Simulation summary

Calculations on a vacancy of Si next to interstitial H in diamond cubic Si in Fd-3m (charge 0, spin 1/2, about Cs symmetry, nucleus: Si with 4 Si at 2.35 to 2.36 Å, 3.81 Å from the atom with the most spin, mean of 2 alike) with DD-PBE0 on HSE06 geometries (remark: the isotropic part lacks core polarization) yield an isotropic hyperfine constant a(²⁹Si) of -27.5 MHz and an anisotropic ²⁹Si hyperfine constant b (A∥ = a + 2b) of -4.79 MHz.
Calculations on the P–vacancy complex (P_Si–V_N) in beta-Si3N4 (charge +1, spin 1/2, on the N site with 3 Si at a mean 1.74 Å, about C1 symmetry, nucleus: Si with 4 N at 1.72 to 1.75 Å, 2.91 Å from the atom with the most spin) with HSE06 (remark: this charge is never the stable one; the isotropic part lacks core polarization) yield an isotropic hyperfine constant a(²⁹Si) of -22.2 MHz and an anisotropic ²⁹Si hyperfine constant b (A∥ = a + 2b) of -1.99 MHz.
With r²SCAN on HSE06 geometries, we obtain for Co on the Si site in 4H-SiC (4H polytype, charge -1, spin 2, on the hexagonal site of Si, about Cs symmetry, nucleus: Si with 4 C at 1.85 to 1.90 Å, 3.07 Å from the atom with the most spin, mean of 3 alike) (remark: the ground state is unsure; the isotropic part lacks core polarization) an isotropic hyperfine constant a(²⁹Si) of -5.63 MHz and an anisotropic ²⁹Si hyperfine constant b (A∥ = a + 2b) of -0.79 MHz.
Calculations on a vacancy on the Si sublattice in sinoite (Si2N2O) (charge +1, spin 1/2, about C1 symmetry, nucleus: Si with 1 O at 1.62 Å and 3 N at 1.72 to 1.73 Å, 4.3 Å from the atom with the most spin) with PBEsol on HSE06 geometries (remark: the state is in doubt; the isotropic part lacks core polarization) yield an isotropic hyperfine constant a(²⁹Si) of 2.21 MHz and an anisotropic ²⁹Si hyperfine constant b (A∥ = a + 2b) of -0.14 MHz.
Calculations on the Mg–F complex (Mg_Si–F_i) in alpha-quartz SiO2 in P3_221 (charge -2, spin 1/2, about C1 symmetry, nucleus: Si with 4 O at 1.59 to 1.62 Å, 3.25 Å from the atom with the most spin) with DD-PBE0 on HSE06 geometries (remark: the isotropic part lacks core polarization) yield an isotropic hyperfine constant a(²⁹Si) of 2.68 MHz and an anisotropic ²⁹Si hyperfine constant b (A∥ = a + 2b) of -0.39 MHz.
With DD-PBE0 on HSE06 geometries, we obtain for the H interstitial in hafnon (HfSiO4) (charge 0, spin 1/2, about C2 symmetry, nucleus: Si with 4 O at 1.63 to 1.64 Å, 1.91 Å from the atom with the most spin, mean of 2 alike) (remark: this charge is never the stable one; the isotropic part lacks core polarization) an isotropic hyperfine constant a(²⁹Si) of 26.9 MHz and an anisotropic ²⁹Si hyperfine constant b (A∥ = a + 2b) of -1.56 MHz.